Task: estimate the HSE06 hybrid DFT result for LaYSc2O6(010) surface (Pmn2_1) (11.5 Å thick film).
Answer: γ_surf 1.2 J m⁻²

Q: What does PET-OMAD-S (machine-learned potential) give for GaSiO3(11-20) surface (P-31m) (9.4 Å thick film)?
A: The γ_surf is 1.2 J m⁻².

Q: What does r²SCAN+SOC give for Zr3N2(11-20) surface (R3m) (4.8 Å thick film) (remark: doubtful: it includes the strain energy of another functional's geometry)?
A: The γ_surf is 2.2 J m⁻².

Q: What does HSE06 hybrid DFT give for Ag2TeS(100) surface (Cmc2_1) (8.9 Å thick film) (remark: doubtful: it includes the strain energy of another functional's geometry)?
A: The γ_surf is 0.2 J m⁻².

Q: What does DFT (PBEsol) give for Cs2SbOF5(100) surface (I4mm) (9.5 Å thick film)?
A: The γ_surf is 0.1 J m⁻².

Q: What does HISS give for the (101) surface of HfTi2Al4 (I4/mmm) (12.4 Å film) (remark: doubtful: it includes the strain energy of another functional's geometry)?
A: The γ_surf is 1.9 J m⁻².

Q: What does DFT (PBEsol) give for Ca2NCl(11-20) surface (P6_3/mmc) (3.6 Å thick film)?
A: The γ_surf is 0.7 J m⁻².

Task: estimate the r2SCAN meta-GGA result for the (10-10) surface of Mg3La3Au2In (P-62m) (13.1 Å film).
Answer: γ_surf 1.0 J m⁻²

Task: estimate the HSE06 hybrid DFT result for TiNbMoCo(010) surface (Imm2) (4.3 Å thick film) (remark: doubtful: it includes the strain energy of another functional's geometry).
Answer: γ_surf 2.2 J m⁻²

Task: estimate the r²SCAN+rVV10 result for BaCaNi4Ge2(11-20) surface (P-6m2) (4.1 Å thick film) (remark: doubtful: it includes the strain energy of another functional's geometry).
Answer: γ_surf 1.3 J m⁻²

Task: estimate the r2SCAN meta-GGA result for the (001) surface of NbIr2 (I41/amd) (6.0 Å film).
Answer: γ_surf 3.1 J m⁻²

Q: What does DFT (PBEsol) give for Sr3SSe2(010) surface (Immm) (12.3 Å thick film)?
A: The γ_surf is 0.4 J m⁻².

Q: What does PET-OMat-S (machine-learned potential) give for layered perovskite K2NiF4(001) surface (6.5 Å thick film) (remark: not the ground state)?
A: The γ_surf is 0.2 J m⁻².

Q: What does DFT (PBEsol) give for Ti2TaMn(110) surface (P4/mmm) (8.4 Å thick film)?
A: The γ_surf is 2.4 J m⁻².

Task: estimate the r2SCAN meta-GGA result for ZrRhGe(010) surface (Pnma) (4.0 Å thick film).
Answer: γ_surf 2.0 J m⁻²

Task: estimate the r²SCAN+D3(BJ) result for CuSn2As3(010) surface (Cc) (18.7 Å thick film).
Answer: γ_surf 0.8 J m⁻²

Task: estimate the DFT (PBEsol) result for Ti6IrCo(100) surface (I4/mmm) (10.6 Å thick film).
Answer: γ_surf 2.0 J m⁻²

Task: estimate the DFT (PBEsol) result for Zr3NO(0001) surface (R-3) (15.6 Å thick film).
Answer: γ_surf 1.8 J m⁻²

Q: What does SevenNet-0 (machine-learned potential) give for Ba3CrN3(0001) surface (P6_3/m) (5.4 Å thick film)?
A: The γ_surf is 0.2 J m⁻².

Task: estimate the DFT (PBEsol) result for MgNi6In5(100) surface (C2/m) (13.1 Å thick film).
Answer: γ_surf 1.2 J m⁻²

Task: estimate the PET-OMat-S (machine-learned potential) result for RuPt2Ni2Al5(110) surface (P4mm) (6.4 Å thick film).
Answer: γ_surf 1.4 J m⁻²

Task: estimate the PET-OMat-S (machine-learned potential) result for the (10-10) surface of TiRu3Al2 (P-3m1) (11.1 Å film).
Answer: γ_surf 2.5 J m⁻²

Task: estimate the HSE12s result for Ti3MoC3(001) surface (Cmcm) (4.3 Å thick film) (remark: doubtful: it includes the strain energy of another functional's geometry).
Answer: γ_surf 1.9 J m⁻²

Q: What does PET-OMat-S (machine-learned potential) give for Zr4NiS8(100) surface (C2/m) (4.2 Å thick film)?
A: The γ_surf is 0.9 J m⁻².

Q: What does r2SCAN meta-GGA give for Sc4RuCo(100) surface (I422) (6.3 Å thick film)?
A: The γ_surf is 1.2 J m⁻².

Q: What does HISS give for Hf2Ta2CN3(11-20) surface (P-3m1) (7.7 Å thick film) (remark: doubtful: it includes the strain energy of another functional's geometry)?
A: The γ_surf is 3.0 J m⁻².

Q: What does DFT (PBEsol) give for the (100) surface of MnFe2Ni3 (P4/nmm) (3.5 Å film)?
A: The γ_surf is 2.6 J m⁻².

Task: estimate the r2SCAN meta-GGA result for the (110) surface of Ir4Rh5Ni (P4/mmm) (3.8 Å film).
Answer: γ_surf 2.8 J m⁻²

Q: What does TM give for LaPd2Ga(11-20) surface (R-3m) (6.6 Å thick film) (remark: doubtful: it includes the strain energy of another functional's geometry)?
A: The γ_surf is 1.4 J m⁻².

Q: What does HSE12s give for ZrNiCuAl(110) surface (F-43m) (6.5 Å thick film) (remark: doubtful: it includes the strain energy of another functional's geometry)?
A: The γ_surf is 1.9 J m⁻².

Task: estimate the MACE-MPA-0 (machine-learned potential) result for Ti2NiZn5(100) surface (I4/mmm) (3.8 Å thick film).
Answer: γ_surf 1.3 J m⁻²

Q: What does PET-OMat-S (machine-learned potential) give for CaNi4Sn6(001) surface (I-42m) (9.4 Å thick film)?
A: The γ_surf is 0.5 J m⁻².